When the (100) surface of RuIr4 (I4/m) (12.1 Å film) is calculated with r²SCAN, the density of electronic states g(E) within roughly 0.2 eV on either side of the Fermi level is 1.087 states/eV per atom.
When a trigonal Ag$_{2}$CrO$_{2}$(10-10) slab (P-3m1, #164) (t$_{film}$ = 5.0 Å) is calculated with MS-B86bl, the density of electronic states g(E) within roughly 0.2 eV on either side of the Fermi level is 0.304 states/eV per atom, the degree of spin polarisation around E$_{F}$ is 70.91 % and the maximum local spin moment is 2.656 μ_B.
When a thin film exposing the (11-20) face of GeRhTi (around 9 Å in thickness, indices relative to the ordered structure's axes, outermost Rh exchanged for Co) is calculated with GGA-PBEsol, the density of electronic states g(E) within roughly 0.2 eV on either side of the Fermi level is 0.856 states/eV per atom, the degree of spin polarisation around E$_{F}$ is -1.85 % and the maximum local spin moment is 0.786 μ_B.
When the (100) surface of AgCu (P4/nmm) (5.7 Å film) is calculated with vdW-DF-C09, the density of electronic states g(E) within roughly 0.2 eV on either side of the Fermi level is 0.313 states/eV per atom.
We ran r²SCAN on the (001) surface of CrB4 (Pnnm) (5.7 Å film) and found that its density of electronic states g(E) within roughly 0.2 eV on either side of the Fermi level is 0.468 states/eV per atom.
We ran HSE06 on tetragonal IrTa$_{8}$ (I4/mmm, #139) and found that its density of electronic states g(E) within roughly 0.2 eV on either side of the Fermi level is 0.732 states/eV per atom.
When the (11-20) surface of ScSb (P63/mmc) (10.2 Å film) is calculated with WC (remark: doubtful), the density of electronic states g(E) within roughly 0.2 eV on either side of the Fermi level is 0.378 states/eV per atom.
When a tetragonal Ag$_{3}$Al$_{3}$Cu(110) slab (I4mm, #107) (t$_{film}$ = 8.4 Å) is calculated with GGA-PBEsol, the density of electronic states g(E) within roughly 0.2 eV on either side of the Fermi level is 0.302 states/eV per atom.
When a tetragonal Ca$_{2}$LaY(110) slab (P4mm, #99) (t$_{film}$ = 7.9 Å) is calculated with vdW-DF-cx, the density of electronic states g(E) within roughly 0.2 eV on either side of the Fermi level is 1.418 states/eV per atom.
When a monoclinic As$_{2}$Mo(110) slab (C2/m, #12) (t$_{film}$ = 9.1 Å) is calculated with WC, the density of electronic states g(E) within roughly 0.2 eV on either side of the Fermi level is 0.622 states/eV per atom.
When a hexagonal In$_{5}$Sr(10-10) slab (P6/mmm, #191) (t$_{film}$ = 13.4 Å) is calculated with r²SCAN, the density of electronic states g(E) within roughly 0.2 eV on either side of the Fermi level is 0.611 states/eV per atom.
We ran GGA-PBEsol on Ba2Zn (I4/mmm) and found that its density of electronic states g(E) within roughly 0.2 eV on either side of the Fermi level is 1.037 states/eV per atom and its Fermi velocity averaged over the Fermi surface is 3.984 10⁵ m/s.
When a thin film exposing the (100) face of Au$_{8}$Pd$_{2}$Y (around 7 Å in thickness, indices relative to the ordered structure's axes, outermost Au exchanged for Ag) is calculated with HSE06 (remark: doubtful), the density of electronic states g(E) within roughly 0.2 eV on either side of the Fermi level is 0.302 states/eV per atom.
When a thin film exposing the (110) face of MoV$_{2}$ (approx. thickness 11 Å, Ge instead of the outermost V) is calculated with GGA-PBEsol, the density of electronic states g(E) within roughly 0.2 eV on either side of the Fermi level is 0.764 states/eV per atom.
When the (110) surface of SrCaGa2 (Amm2) (9.1 Å film) is calculated with GGA-PBEsol, the density of electronic states g(E) within roughly 0.2 eV on either side of the Fermi level is 0.668 states/eV per atom.
When orthorhombic ordered Ge$_{0.4}$Si$_{0.6}$C (Imm2, #44) is calculated with r²SCAN, the density of electronic states g(E) within roughly 0.2 eV on either side of the Fermi level is 0.129 states/eV per atom.
We ran LDA on tetragonal AlRh$_{2}$Ti (I4/mmm, #139) and found that its density of electronic states g(E) within roughly 0.2 eV on either side of the Fermi level is 0.384 states/eV per atom and its Fermi velocity averaged over the Fermi surface is 4.817 10⁵ m/s.
We ran HSEsol+SOC on a thin film exposing the (101) face of AuCa$_{4}$Pt (approximately 12 Å thick, {111} in cubic notation, with yttrium replacing the outermost calcium) and found that its density of electronic states g(E) within roughly 0.2 eV on either side of the Fermi level is 0.724 states/eV per atom.
When tetragonal HfN$_{5}$Nb$_{4}$ (I4/m, #87) is calculated with GGA-PBEsol, the density of electronic states g(E) within roughly 0.2 eV on either side of the Fermi level is 0.311 states/eV per atom, the G$_{Hill}$ is 145.4 GPa, the isotropic Young's modulus in the Voigt–Reuss–Hill (VRH) scheme is 377.5 GPa, the C11 is 557.2 GPa, the C12 is 197.1 GPa and the C13 is 134.4 GPa.
When Sc2ZrN3 (P-3m1) is calculated with GGA-PBEsol, the density of electronic states g(E) within roughly 0.2 eV on either side of the Fermi level is 0.172 states/eV per atom.
We ran LDA on the (101) surface of Mg3Au2In (P4/mmm) (12.5 Å film) and found that its density of electronic states g(E) within roughly 0.2 eV on either side of the Fermi level is 0.356 states/eV per atom.
We ran r2SCAN+D3(BJ) on a two-dimensional crystal of 1T-HfTe$_{2}$ (thickness of 3 layers) and found that its density of electronic states g(E) within roughly 0.2 eV on either side of the Fermi level is 0.160 states/eV per atom.
We ran r²SCAN on a hexagonal MoSb$_{2}$Y$_{6}$(10-10) slab (P-62m, #189) (t$_{film}$ = 21.0 Å) and found that its density of electronic states g(E) within roughly 0.2 eV on either side of the Fermi level is 0.675 states/eV per atom.
When a hexagonal Ir$_{3}$Ti(10-10) slab (P6$_{3}$/mmc, #194) (t$_{film}$ = 9.5 Å) is calculated with GGA-PBEsol (remark: doubtful), the density of electronic states g(E) within roughly 0.2 eV on either side of the Fermi level is 0.932 states/eV per atom.